Simulation summary

| Compound | Space group | System | Functional | Remark | Result |
|---|---|---|---|---|---|
| cubic Cu7Sn | Fm-3m, no. 225 | - | DFT-HSE06 | without LO-TO splitting | highest zone-center phonon 240 cm-1 |
| rhombohedral CoNi2Mn | R-3m, no. 166 | - | PBEsol+DMFT | - | calculated band gap 0.00 eV |
| Ti4Zn | I4/mmm | - | DFT-HSE06 | doubtful: it relaxed to a cell whose proportions differ from the given one's by over 8% | lowest optical phonon at the zone centre (negative if imaginary) 153.1 cm⁻¹ |
| hexagonal CsNaTe | P-6m2, no. 187 | - | DFT-PBEsol | - | bulk modulus 15 GPa |
| NiIn2 | Fm-3m | +1% biaxial strain in the (001) plane | WC | - | density of states within about 0.2 eV of the Fermi level 0.459 states/eV per atom; mean Fermi velocity 9.342 10⁵ m/s; energy relative to the unstrained cell 2.022 meV/atom; mean in-plane stress, positive in tension 1.627 GPa |
| SnIn2Te4 | R-3m | - | DFT (LDA) | - | calculated band gap 0.00 eV |
| orthorhombic SrAg2GaSn | Imm2, no. 44 | - | r2SCAN+D3(BJ) | - | formation energy -0.35 eV/atom |
| rhombohedral SrCu2Ag3 | R3m, no. 160 | - | DFT-HSE06 | - | volume 19.9 Å³/atom |
| monoclinic NbV3Pd8 | C2/m, no. 12 | - | DFT-PBEsol | - | volume 14.2 Å³/atom |
| cubic Ba2HfZrO6 | Fm-3m, no. 225 | ε_biax = -3% in the (001) plane | DFT-PBEsol | - | energy relative to the unstrained cell 35.02 meV/atom; mean in-plane stress, positive in tension -13.54 GPa |
| orthorhombic ScGaAl3As5 | Imm2, no. 44 | - | DFT-r2SCAN | - | calculated smallest direct gap 1.492 eV |
| monoclinic CsRbH4N2 | Pm, no. 6 | - | DFT-r2SCAN | - | formation energy -0.40 eV/atom |
| tetragonal LaAuGa6 | P4/mmm, no. 123 | ε_biax = -2% in the (100) plane | r2SCAN-L | - | density of states within about 0.2 eV of the Fermi level 0.260 states/eV per atom; mean in-plane stress, positive in tension -3.009 GPa |
| ZrCuPdAl | F-43m | on the lattice of ZrIrPdAl | HSE03 | - | calculated band gap 0.00 eV |
| Mg3Sc2Os | P4/mmm | - | DFT-HSE06 | - | formation energy -0.29 eV/atom |
| hexagonal CrRh2 | P6_3/mmc, no. 194 | - | DFT-PBEsol | - | density of states within about 0.2 eV of the Fermi level 0.795 states/eV per atom; shear modulus (Hill average) 155.2 GPa; Young's modulus (Hill average) 393.2 GPa; elastic constant C11 549.3 GPa; elastic constant C12 173.6 GPa; elastic constant C13 139.2 GPa |
| hexagonal CoNiAs | P-62m, no. 189 | - | DFT-PBEsol | - | density of states within about 0.4 eV of the Fermi level 0.863 states/eV per atom |
| tetragonal Mn4Co3Ni | P4/mmm, no. 123 | - | MACE-MPA-0 (machine-learned potential) | - | bulk modulus 170 GPa |
| Hf2WPt | Fm-3m | - | DFT-PBEsol | - | bulk modulus 200 GPa |
| rhombohedral Sn2PbSi | R3m, no. 160 | - | WC | - | density of states within about 0.2 eV of the Fermi level 0.160 states/eV per atom |
| trigonal CdHg2SeTe2 | P3m1, no. 156 | - | PET-OMat-S (machine-learned potential) | - | lowest optical phonon at the zone centre (negative if imaginary) 20.38 cm⁻¹; mean lattice thermal conductivity at 300 K 0.989 W/(m K); lattice thermal conductivity across the c axis at 300 K 1.025 W/(m K); lattice thermal conductivity along the c axis at 300 K 0.916 W/(m K); mean lattice thermal conductivity at 300 K with a single isotope of each element 0.993 W/(m K) |
| cubic NbIrSn | F-43m, no. 216 | +1.6% (001) biaxial strain, out-of-plane dimension fixed | optB86b-vdW | - | energy relative to the unstrained cell 12.12 meV/atom; mean in-plane stress, positive in tension 6.021 GPa |
| NiCuSb2 | P-3m1 | - | PET-OMat-S (machine-learned potential) | without LO-TO splitting | highest zone-center phonon 223 cm-1 |
| tetragonal Sr2Au | I4/mmm, no. 139 | - | SevenNet-l3i5 (machine-learned potential) | without LO-TO splitting | highest zone-center phonon 113 cm-1 |